La3GaTe2 in Fddd; r²SCAN+rVV10; elongation of the Wulff shape: 1.01; flatness of the Wulff polyhedron: 1.01; relative area of the most exposed facet family in the Wulff construction: 66 %; average surface energy of the equilibrium crystal shape: 0.69 J m⁻²; energy of formation of a 5 nm nanocrystal: -1.239 eV per atom
rhombohedral Hf5Pt2Cu3In3Sn2 in R3m, neutral vacancy on the copper sublattice, Cu-rich; r²SCAN+rVV10; energy of formation: 2.03 eV
monoclinic ordered KTa0.5Nb0.5O3 in Cm; HSE06 hybrid DFT; calculated bandgap: 3.57 eV; vs experimental value: KTa0.5Nb0.5O3 (alloy): band gap = 3.6 eV
LaMoN3 in C2/c, (110) surface; r2SCAN meta-GGA; E_surf: 0.84 J m⁻²
PbCdTeO6 in P312; r²SCAN+rVV10; shear modulus G: 44 GPa; modulus of elasticity: 118 GPa
triclinic Sr7LuMn8Se8O48 in P1; r²SCAN+U; shear modulus G: 60 GPa; modulus of elasticity: 155 GPa
CsAcSiO4 in Pnma; r2SCAN meta-GGA; net magnetic moment μ: 0.00 μB/atom
rhombohedral Ti3P4 (0001) surface in R-3m; r2SCAN meta-GGA; E_surf: 0.84 J m⁻²